r2SCAN molecular dynamics predicts that one impact of a neutral 25 eV Ar atom on fluorinated monoclinic HfO2(-111), with 18.3 F per nm², after adding 3.1 HF per nm² (incident along the normal, on a line that passes 1.60 Å from F 2.5 Å below the top and 0.76 Å from F 3.6 Å below the top, slab at 0 K, depths below the host's highest atom, negative above it) (remark: one trajectory, not a mean) has a distance from the projectile to its nearest atom (at 1.2 fs) of 3.38 Å, a distance from the projectile to its nearest atom (at 7.1 fs) of 2.96 Å, a distance from the projectile to its nearest atom (at 13 fs) of 2.65 Å, a distance from the projectile to its nearest atom (at 18.9 fs) of 2.48 Å, a distance from the projectile to its nearest atom (at 24.9 fs) of 2.50 Å and a distance from the projectile to its nearest atom (at 30.8 fs) of 2.38 Å.
r2SCAN molecular dynamics predicts that one impact of a neutral 50 eV Ar atom on reconstructed, unterminated β-Si3N4(0001) slab (incident at 75° from the normal, on a line that passes 1.55 Å from N 0.5 Å below the top and 1.64 Å from Si 0.9 Å below the top, slab at 0 K, depths below the host's highest atom, negative above it) (remark: one trajectory, not a mean) has a distance from the projectile to its nearest atom (at 0.8 fs) of 3.57 Å, a distance from the projectile to its nearest atom (at 5 fs) of 3.44 Å, a distance from the projectile to its nearest atom (at 9.2 fs) of 3.39 Å, a distance from the projectile to its nearest atom (at 13.4 fs) of 3.34 Å, a distance from the projectile to its nearest atom (at 17.6 fs) of 3.42 Å and a distance from the projectile to its nearest atom (at 21.7 fs) of 3.35 Å.
r2SCAN molecular dynamics gives one impact of a neutral 35 eV Ar atom on bare TiN(100) (incident along the normal, aimed at a point 0.1 Å from the highest atom, which is N, on a line that passes 0.10 Å from N at the top and 0.10 Å from Ti 2.2 Å below the top, slab at 0 K, depths below the host's highest atom, negative above it) (remark: one trajectory, not a mean) a distance from the projectile to its nearest atom (at 37.2 fs) of 1.50 Å, a distance from the projectile to its nearest atom (at 63.5 fs) of 2.37 Å, a distance from the projectile to its nearest atom (at 100.1 fs) of 2.26 Å, a distance from the projectile to its nearest atom (at 113.6 fs) of 2.35 Å, a distance from the projectile to its nearest atom (at 124.9 fs) of 3.04 Å and a distance from the projectile to its nearest atom (at 146.8 fs) of 4.34 Å.